| Formula | Symmetry | Method | Result |
|---|---|---|---|
| Y₂Ni₃P₄ | P4̄m2 | r2SCAN | ⟨V_Bader⟩(Y) 14.0 Å3; ⟨V_Bader⟩(Ni) 11.9 Å3; ⟨V_Bader⟩(P) 18.1 Å3 |
| PdAu2Zn6 | Immm | r2SCAN | ⟨V_Bader⟩(Pd) 18.8 Å3; ⟨V_Bader⟩(Au) 22.2 Å3; ⟨V_Bader⟩(Zn) 13.8 Å3 |
| germanium(oP32) | - | r2SCAN | ⟨V_Bader⟩(Ge) 23.5 Å3 |
| Bi₂NiGaO₆ | R3 | r2SCAN+U | ⟨V_Bader⟩(Bi) 16.8 Å3; ⟨V_Bader⟩(Ni) 8.8 Å3; ⟨V_Bader⟩(Ga) 7.1 Å3; ⟨V_Bader⟩(O) 12.1 Å3 |